formula & symmetry & case & functional & remark & result \\
\hline
reaction Cu(P(CH3)3)(Cp)* → Cu(Cp)* + P(CH3)3* on Cu(111) & - & - & optB88-vdW//rev-vdW-DF2 & the same calculation in rev-vdW-DF2 missed its lab check & activation barrier from the adsorbed reactant 0.40 eV; energy of the transition state relative to the gas-phase reactant -1.47 eV \\
clean Ru(0001) surface & - & loss peak (mostly the C-H stretch of CH3 bonded to N; the lower in wavenumber of 2 such) in the infrared difference spectrum (after less before, reacting groups only, field normal to the surface, 20 cm-1 line width) of the step SiMe3* → SiMe2* + Me* (earlier: SiMe3(NMe2) dissociates at its bond to NMe2), A_cell = 1.0 nm² & r2SCAN+rVV10 & not checked against measurements; the product may have lower forms & infrared intensity lost (per cell, as that of one line of the same height) 5.2 km/mol \\
the aqueous oxidation of the Si-Si bond of Si(OH)3-SiH2SiH3 (a cluster model of silicon) by peracetic acid & - & 3 further explicit waters, etchant at 1 mol/L, multistep oxidation & PBE0-D3(BJ)/SMD//B3LYP-D4 & this method missed its lab check & Gibbs energy barrier at 25 °C (largest rise from the reactants or any minimum reached first) 64.4 kJ/mol; log10 of the Eyring rate per bond in s⁻¹ (25 °C, 1 mol/L of etchant) 1.5 \\
the reaction Rh(EtCp)(chd)* → Rh(EtCp)* + chd* on Rh(211) precovered with 1.1 (EtCp) per nm² & - & 1.78 nm² cell, chd: 1,3-cyclohexadiene & r2SCAN+rVV10//rev-vdW-DF2 & the same calculation in rev-vdW-DF2 missed its lab check on clean surfaces' barriers; DFT didn't follow the whole path; the slab's lower magnetic state isn't used & energy of the transition state relative to the gas-phase reactant -3.55 eV; energy of the transition state less that on the clean surface, both relative to the gas 0.54 eV \\
ferroelectric orthorhombic (Pca2_1) Hf0.5Zr0.5O2(111) sandwiched between short-circuited Pt(111) electrodes & - & 6 cation planes thick, ordered alloy, fcc Pt strained to fit the film, abrupt single-domain model, polarization counted from cubic fluorite, with Y in place of all the outermost cations and 1/2 O removed for each outermost cation at its top interface & PBEsol with a finer k-mesh on r2SCAN+rVV10 geometries & not checked against measurements; an electrode reconstructed & energy difference between the polarities (polarized up minus down) 0.04 J/m² \\
amorphous In-Ga-Zn oxide (In:Ga:Zn = 5:1:6) & - & O atom (of a hydroxyl; neighbours In at 2.14 Å (which has 6 O), In at 2.40 Å (5 O); H at 0.988 Å; 0.99 Å from the defect) at an O vacancy holding two H (charge +2; as one H on metal and a hydroxyl; the missing O was bonded to 2 In and 1 Ga; nearest metals Ga at 1.8 Å, In at 2.3 Å, In at 2.4 Å, Zn at 3.4 Å and Zn at 3.7 Å) & LAK ΔSCF on r2SCAN geometries & a learned potential made the glass; without the cell's charged background, about 0.2 eV higher per unit of positive charge & core-level O 1s binding-energy shift (relative to its element's mean in the defect-free film) 1.07 eV \\
amorphous 5:1:3 indium-gallium-zinc oxide & - & nearest metal to an H on metal at an O vacancy holding one H (charge +1) & LAK ΔSCF on r2SCAN geometries & not checked against measurements; a learned potential made the glass; without the cell's charged background, about 0.2 eV higher per unit of positive charge & core-level Ga 2p binding-energy shift (relative to its element's mean in the defect-free film, mean over 5 sites where that is Ga) 0.41 eV; core-level Ga 2p binding-energy shift (relative to its element's mean in the defect-free film, lowest of 5 sites where that is Ga) 0.21 eV; core-level Ga 2p binding-energy shift (relative to its element's mean in the defect-free film, highest of 5 sites where that is Ga) 0.72 eV \\
ordered Hf0.5Zr0.5O2 & Pc & substitutional Ta on the Hf site (Ta_Hf), total spin moment of 1 μB in the 0 charge state and 2 μB in the -1 charge state & HISS & such values missed their lab check & vertical photoionization energy (electron release from charge -1) 1.69 eV \\
Si–N bond cleavage by aqueous H2PO4⁻ in the silicon nitride cluster model SiH(OH)2-NHSiH3 & - & plus 3 explicit H2O, etchant conc. 1 M, proceeding associatively & r2SCAN-D4/SMD//B3LYP-D4 & this method missed its lab check; the change with temperature is unreliable; ωB97M-V's Si-N barriers are far below those from measured etch rates & log10 of the Eyring rate per bond in s⁻¹ (80 °C, 1 mol/L of etchant) 3.2; log10 of the Eyring rate per bond in s⁻¹ (160 °C, 1 mol/L of etchant) 3.1 \\
bare amorphous Al2O3 substrate & - & surface Al atom (bonded to 3 O, and to N of the adsorbate; 0.2 Å below the adsorbate-free surface's top heavy atom) beside intact adsorbed HNMe2, adsorption density 0.90 nm⁻² & PBEsol ΔSCF on r2SCAN+rVV10 geometries & one small patch, and a learned potential made the glass; its calibration, in a metal, may not carry over & core-level Al 2p3/2 binding energy (from the vacuum level of the adsorbate-free surface, calibrated to one measured line) 79.00 eV \\
SiO2(101) (α-cristobalite, 4.9 single silanols/nm²) & - & loss peak (mostly the O-H stretch of weakly hydrogen-bonded OH bonded to Si; the higher in wavenumber of 2 such) in the infrared difference spectrum (after less before, reacting groups only, field normal to the surface, 20 cm-1 line width) of the step O-H* + Hf(MeCp)2Me(OMe) → O-Hf(MeCp)Me(OMe)* + MeCpH, A_cell = 1.6 nm² & r2SCAN+rVV10 & not checked against measurements; the product may have lower forms & infrared intensity lost (per cell, as that of one line of the same height) 8.9 km/mol \\
isolated B adatom on Al(111) & - & - & r2SCAN+rVV10 & - & energy in the hcp hollow less that in the fcc hollow -0.335 eV \\